formula & symmetry & theory & result \\
\hline
Cs$_{4}$NiPtAs$_{4}$ & No. 12 & r2SCAN & ΔH$_{f}$ -0.60 eV atom⁻¹ \\
MnRhSn & No. 194 & r2SCAN & D$_{calc}$ 9.22 g/cm3; formation energy ΔE$_{cp}$ relative to the most competing phases 19 meV/atom; cohesive energy 4.38 eV atom⁻¹; density of states at the Fermi level 0.38 per eV per atom \\